{"compound": "silicon (100) surface (2×1) whose dimers each carry one hydrogen atom and one NH2 group, with all the groups on the same side of the row", "system": "F atom (bonded to Si of the surface; one of 2 alike) of reacted SF6 (split into F4S (with no bond to the surface) and 2 × F (on Si)), 0.85 nm⁻² coverage", "method": "HSE06 ΔSCF on r2SCAN+rVV10 geometries", "remark": "not checked against measurements; other products may be lower", "F 1s binding energy shift relative to F bonded to S in gas-phase SF6 [eV]": -5.06}
{"compound": "α-cristobalite SiO2(101) with OSiMe3 and OH coverages of 2.4 and 2.4 nm⁻²", "system": "F atom (in C5H2F6O2; bonded to C; one of 6 alike) of reacted hexafluoroacetylacetone (enol) (turned into C6H5F6O2 (with CH3 from the slab, on Si)), 0.61 nm⁻² coverage", "method": "PBEsol ΔSCF on r2SCAN+rVV10 geometries", "remark": "not checked against measurements; one of several forms of this termination; other products may be lower", "core-level F 1s binding-energy shift relative to F bonded to C in gaseous Hhfac, a mean over 6 such atoms [eV]": -1.49}
{"compound": "fluorinated monoclinic HfO2(-111), with 18.3 F per nm²", "system": "F atom (bonded to C; F-C 1.35 Å) of intact adsorbed hexafluorobutadiene, coverage 0.76 per nm²", "method": "r2SCAN ΔSCF on r2SCAN+rVV10 geometries", "remark": "not checked against measurements; the surface is metastable, as it has a lower form", "F 1s CLS (ref. F bonded to C in C4F6 gas, heavy-neighbour distance 1.35 Å) [eV]": -0.64, "initial-state part of the F 1s shift (relative to F bonded to C in gaseous C4F6, 1.35 Å from its heavy neighbour) [eV]": 0.26, "final-state (screening) part of the F 1s shift (relative to F bonded to C in gaseous C4F6, 1.35 Å from its heavy neighbour) [eV]": -0.90}
{"compound": "anatase TiO2(001) hydroxylated to 4.7 terminal OH groups/nm²", "system": "F atom (bonded to Mo; F-Mo 1.84 Å; one of 2 alike) of intact adsorbed MoF6, 0.78 nm⁻² coverage", "method": "HSE06 ΔSCF on r2SCAN+rVV10 geometries", "remark": "not checked against measurements; the real surface's full reconstruction is left out; at best metastable, as a reacted form is lower; less sure, as electrons probably drifted into a level that the hole pulls down", "F 1s binding energy shift relative to F bonded to Mo in gas-phase MoF6 [eV]": -2.60}